Computed values

Within r2SCAN, AgMgF6 (space group P-1) (at 300 K) is found to have a median mean free path Λ of thermal energy carriers of 20 nm, a median phonon group velocity (heat-carrying modes) of 2.9 km s⁻¹ and a median lifetime of heat-carrying phonons of 6.3 ps. CB electrons in silicon pyrophosphate (SiP<sub>2</sub>O<sub>7</sub>) (space group P6<sub>3</sub>/m, No. 176) was studied in r²SCAN with spin–orbit coupling, where its Seebeck coefficient at 600 K and a carrier concentration of 1e+18 cm⁻³ equals -500 μV K⁻¹, its Seebeck coefficient at 600 K and a carrier concentration of 1e+19 cm⁻³ equals -304 μV K⁻¹ and its Seebeck coefficient at 600 K and a carrier concentration of 1e+20 cm⁻³ equals -129 μV K⁻¹. As<sub>2</sub>TeSe<sub>2</sub> (space group C2/m, No. 12) was studied in r²SCAN+rVV10, where its mean onsite force constant of the arsenic atoms equals 104 N/m, its mean onsite force constant of the tellurium atoms equals 93 N/m and its mean onsite force constant of the selenium atoms equals 90 N/m. TiAl<sub>3</sub>Mg<sub>2</sub>S<sub>8</sub> (space group R-3m, No. 166) was studied in r2SCAN, where its isochoric specific heat capacity (298 K) equals 0.700 kJ/(kg K).